Simulation summary

r²SCAN predicts that CaO has a fully quasi-harmonic mean linear thermal expansivity at T = 300 K computed with r2SCAN of 12.2 ppm/K, a r²SCAN fraction of the positive part of CTE(300 K) compensated by modes with γi < 0 of 0.00 % and an absolute difference between the r2SCAN mean linear thermal expansion coefficient at 300 K and 17 × 10⁻⁶/K of 5.4 ppm/K. In the lab, it shows a linear thermal expansion coefficient of 13 10⁻⁶/K (ceramic, 298 to 673 K, 96.3% dense). r²SCAN predicts that BaEuF4 [I41/amd] has a fully quasi-harmonic mean linear thermal expansivity at T = 300 K computed with r2SCAN of 19.8 ppm/K, a r²SCAN fraction of the positive part of CTE(300 K) compensated by modes with γi < 0 of 0.00 % and an absolute difference between the r2SCAN mean linear thermal expansion coefficient at 300 K and 17 × 10⁻⁶/K of 0.9 ppm/K. r²SCAN gives Al3O3N [P63/m] a fully quasi-harmonic mean linear thermal expansivity at T = 300 K computed with r2SCAN of 1.1 ppm/K and a r²SCAN fraction of the positive part of CTE(300 K) compensated by modes with γi < 0 of 56 %. r²SCAN gives NiTiTe2 [P-3m1] a fully quasi-harmonic mean linear thermal expansivity at T = 300 K computed with r2SCAN of 19.8 ppm/K, a r²SCAN fraction of the positive part of CTE(300 K) compensated by modes with γi < 0 of 0.00 % and an absolute difference between the r2SCAN mean linear thermal expansion coefficient at 300 K and 21 × 10⁻⁶/K of 2.4 ppm/K. r²SCAN predicts that ZrSn3O8 [P2/m] has a fully quasi-harmonic mean linear thermal expansivity at T = 300 K computed with r2SCAN of 3.4 ppm/K, a r²SCAN fraction of the positive part of CTE(300 K) compensated by modes with γi < 0 of 13 % and a ratio of lattice thermal conductivity to coefficient of linear thermal expansion at 300 K (r2SCAN) of 9.12 MW/m. r²SCAN gives CaAs2O6 [P-31m] a fully quasi-harmonic mean linear thermal expansivity at T = 300 K computed with r2SCAN of 6.2 ppm/K, a r²SCAN fraction of the positive part of CTE(300 K) compensated by modes with γi < 0 of 2 % and a ratio of lattice thermal conductivity to coefficient of linear thermal expansion at 300 K (r2SCAN) of 2.82 MW/m. r²SCAN predicts that Mn7Ni4Al5 [P4mm] has a fully quasi-harmonic mean linear thermal expansivity at T = 300 K computed with r2SCAN of 20.3 ppm/K, a r²SCAN fraction of the positive part of CTE(300 K) compensated by modes with γi < 0 of 0.00 % and an absolute difference between the r2SCAN mean linear thermal expansion coefficient at 300 K and 21 × 10⁻⁶/K of 3.4 ppm/K. r²SCAN gives delafossite CuScO2 [R-3m] a fully quasi-harmonic mean linear thermal expansivity at T = 300 K computed with r2SCAN of 3.7 ppm/K, a r²SCAN fraction of the positive part of CTE(300 K) compensated by modes with γi < 0 of 37 % and a ratio of lattice thermal conductivity to coefficient of linear thermal expansion at 300 K (r2SCAN) of 6.25 MW/m. r²SCAN gives Al16Sb15Te [I-43m] a fully quasi-harmonic mean linear thermal expansivity at T = 300 K computed with r2SCAN of 5.6 ppm/K and a r²SCAN fraction of the positive part of CTE(300 K) compensated by modes with γi < 0 of 23 %. r²SCAN gives MnNi2Ge3 [Pnma] a fully quasi-harmonic mean linear thermal expansivity at T = 300 K computed with r2SCAN of 14.2 ppm/K, a r²SCAN fraction of the positive part of CTE(300 K) compensated by modes with γi < 0 of 0.00 % and an absolute difference between the r2SCAN mean linear thermal expansion coefficient at 300 K and 21 × 10⁻⁶/K of 7.8 ppm/K. r²SCAN gives MgAl2O4 spinel a fully quasi-harmonic mean linear thermal expansivity at T = 300 K computed with r2SCAN of 5.8 ppm/K, a r²SCAN fraction of the positive part of CTE(300 K) compensated by modes with γi < 0 of 2 % and a ratio of lattice thermal conductivity to coefficient of linear thermal expansion at 300 K (r2SCAN) of 6.27 MW/m. In the lab, it shows a linear thermal expansion coefficient of 7.6 10⁻⁶/K (cubic, 298 K). r²SCAN predicts that Sc3Ni2Os4 [I41/amd] has a fully quasi-harmonic mean linear thermal expansivity at T = 300 K computed with r2SCAN of 7.5 ppm/K, a r²SCAN fraction of the positive part of CTE(300 K) compensated by modes with γi < 0 of 0.00 % and an abs(mean αL(300–1000 K) − 8 × 10⁻⁶/K) by r²SCAN of 0.4 ppm/K. r²SCAN predicts that EuCuIn4 [Cmcm] has a fully quasi-harmonic mean linear thermal expansivity at T = 300 K computed with r2SCAN of 23.7 ppm/K, a r²SCAN fraction of the positive part of CTE(300 K) compensated by modes with γi < 0 of 0.00 % and an Eα² at 300 K (Young's modulus E, mean linear CTE α from r2SCAN) of 31.8 J/(m³ K²). r²SCAN gives BaLaGaO4 [P212121] a fully quasi-harmonic mean linear thermal expansivity at T = 300 K computed with r2SCAN of 11.3 ppm/K, a r²SCAN fraction of the positive part of CTE(300 K) compensated by modes with γi < 0 of 0.00 % and an absolute difference between the r2SCAN mean linear thermal expansion coefficient at 300 K and 17 × 10⁻⁶/K of 6.3 ppm/K. r²SCAN predicts that Tm2Zr5Nb [Amm2] has a fully quasi-harmonic mean linear thermal expansivity at T = 300 K computed with r2SCAN of 7.7 ppm/K and a r²SCAN fraction of the positive part of CTE(300 K) compensated by modes with γi < 0 of 0.00 %. r²SCAN predicts that BeAl2O4 [Pnma] has a fully quasi-harmonic mean linear thermal expansivity at T = 300 K computed with r2SCAN of 5.8 ppm/K, a r²SCAN fraction of the positive part of CTE(300 K) compensated by modes with γi < 0 of 0.00 % and a ratio of lattice thermal conductivity to coefficient of linear thermal expansion at 300 K (r2SCAN) of 5.04 MW/m. In the lab, it shows a linear thermal expansion coefficient of 6.3 10⁻⁶/K (alexandrite).